HSE gives N on O's site next to Sr on Hf's site in HfO2 (space group Pca21) (charge 0, spin 1/2, on the O site with 3 Hf at a mean 2.10 Å, about C1 symmetry, nucleus: Hf with 7 O at 2.02 to 2.34 Å, 2.97 Å from the atom with the most spin) (remark: the electron may be partly the host's own) a net spin on the atom (in its Voronoi cell) of 0.008 electrons, a net p spin on the atom (in its PAW sphere) of 0.001 electrons and a net d spin on the atom (in its PAW sphere) of 0.006 electrons.